When Ti6HfAl (P-6m2) is calculated with optB88-vdW, the formation energy from the elements is -0.1 eV per atom.
We ran LDA on CuRh2Pt (I-4m2) (remark: doubtful: it includes the strain energy of another functional's geometry) and found that its formation energy from the elements is 0.0 eV per atom.
When magnesium scandium selenide (I-42m) is calculated with LDA, the formation energy from the elements is -1.3 eV per atom.
We ran GGA-PBEsol on Zn3Te2Cl2 (I2_13) and found that its formation energy from the elements is -0.6 eV per atom.
When RuAl3 (P4_2/mnm) is calculated with r²SCAN, the formation energy from the elements is -0.5 eV per atom.
We ran HSE on Cs3NaMoWO8 (P3m1) and found that its formation energy from the elements is -2.1 eV per atom.
When Zn2SnSiAs4 (I-4) is calculated with LDA, the formation energy from the elements is -0.2 eV per atom.
We ran LDA on Ti3Co2Ir3 (P-62m) (remark: doubtful: it includes the strain energy of another functional's geometry) and found that its formation energy from the elements is -0.6 eV per atom.
We ran GGA-PBEsol on MgSn4SeTe4 (I4mm) and found that its formation energy from the elements is -0.4 eV per atom.
When BaLaGa4 (P6/mmm) is calculated with GGA-PBEsol, the formation energy from the elements is -0.6 eV per atom.
We ran GGA-PBEsol on CsLiSnCl6 (P312) and found that its formation energy from the elements is -1.5 eV per atom.
When barium aluminum tantalate (P4/mmm) is calculated with HSE (remark: doubtful: it includes the strain energy of another functional's geometry), the formation energy from the elements is -3.1 eV per atom.
When MoCoNi2Al2 (I4/mmm) is calculated with SevenNet-l3i5 (machine-learned potential), the formation energy from the elements is -0.4 eV per atom.
We ran r²SCAN on Sr2Pd2Mn2SiGe3 (C2) and found that its formation energy from the elements is -0.6 eV per atom.
We ran HSE on TiRu2CN2 (P-3m1) and found that its formation energy from the elements is -0.1 eV per atom.
We ran SCAN+rVV10 on InGa3P3Sb (P3m1) (remark: doubtful: it includes the strain energy of another functional's geometry) and found that its formation energy from the elements is -0.3 eV per atom.
When Pb3Zn2S4Te (R3m) is calculated with r²SCAN, the formation energy from the elements is -0.6 eV per atom.
We ran r²SCAN on MgAgO2 (Cmmm) and found that its formation energy from the elements is -1.5 eV per atom.
When beryllium oxide (F-43m) is calculated with GGA-PBEsol, the formation energy from the elements is -2.8 eV per atom. In experiments on BeO (wurtzite, P63mc), the formation enthalpy is -609.6 kJ/mol (298 K).
When NiLiZn5 (P4/mmm) is calculated with MACE-MPA-0 (machine-learned potential), the formation energy from the elements is -0.1 eV per atom.
When AgCu2AsS4 (Pmn2_1) is calculated with GGA-PBEsol, the formation energy from the elements is -0.2 eV per atom.
We ran GGA-PBEsol on Sn7PbO12 (P1) and found that its formation energy from the elements is -1.4 eV per atom.
When Si2CGe (R3m) is calculated with r²SCAN, the formation energy from the elements is 0.3 eV per atom.
We ran GGA-PBEsol on Pt4GaSi (P4/mmm) and found that its formation energy from the elements is -0.6 eV per atom.